DFT results

compound; space group; system; method; result
YVO4; I41/amd; Ga substituting for V, 1 in 8; GGA-PBEsol; ΔE_sub 7.61 eV
Ti2TlC MAX phase; -; carbon-site boron, 1 out of 8; GGA-PBEsol; ΔE_sub 1.25 eV
ScNbP(001) surface; No. 62; thickness t = 12.3 Å; r²SCAN; work function Φ 3.54 eV
PbCO2Cl(110) surface; No. 12; thickness t = 4.1 Å; PET-MAD-S 1.6 (machine-learned potential); E_surf 0.20 J/m²